First-principles data

We ran DD-r2SCAN on a defect pair of a substitutional Te impurity and a substitutional In impurity in diamond cubic Si (μ_tot(q = +1) = 0 μB, μ_tot(q = 0) = 1 μB) (remark: depends on the cell's size; from an extrapolated curve; such barriers missed their lab check, and real ones can be far lower) and found that its classical electron capture barrier at charge +1 from the configuration coordinate diagram is 0.12 eV.

We ran r2SCAN+rVV10 on WF6 on fluorinated α-Al2O3(0001) with a terminal F coverage of 5.1 nm⁻² and a bridging F coverage of 5.1 nm⁻² (molecularly adsorbed at 0.73 per nm²) and found that its energy cost of deforming the surface to its adsorbed geometry is 0.66 eV, its adsorbate strain energy (distortion/interaction analysis) is 1.52 eV, its interaction energy between the deformed adsorbate and the deformed surface is -2.90 eV and its nonlocal correlation contribution to the adsorption energy (dispersion) is -0.32 eV.

When the etch step (*O)2SiF2 + HF(g) + NH3(g) → (*O)SiF3 + *OH + NH3(g) (HF breaking the Si-O back bond, with NH3 as the proton's relay; once the site has reacted with 1 HF) on OH-covered amorphous SiO2 (4.1 nm⁻²) (one Si at the site coordinated before the step to F at 1.57 and 1.57 Å and O at 1.61 and 1.61 Å, 1.45 nm² simulation cell) is calculated with transition-state theory on RPBE//r2SCAN+rVV10 (remark: r2SCAN+rVV10 missed its lab check on barriers; one patch of a glass that a learned potential made; one site of one small amorphous model; the surface is metastable, as it has a lower form), the log10 of the first-order rate constant in s⁻¹ for reaction of the adsorbed reactant at 25 °C is -2.5, the log10 of the first-order rate constant in s⁻¹ for reaction of the adsorbed reactant at 250 °C is 4.1 and the log10 of the first-order rate constant in s⁻¹ for reaction of the adsorbed reactant at 600 °C is 7.7.

We ran r2SCAN+rVV10 on a freestanding (111)-oriented cubic fluorite CeO2 (Fm-3m) film 6 cation layers thick (1×2 cell, bare, 2 Y_Ce + 1 V_O per 102 Å² cell, dopants in the second cation layer) (remark: not checked against measurements) and found that its solution energy (taking up bixbyite Y2O3 and giving off fluorite CeO2) is 0.241 eV per Y and its change in vacuum-level offset upon doping (face nearer the dopants minus far face) is -0.42 eV.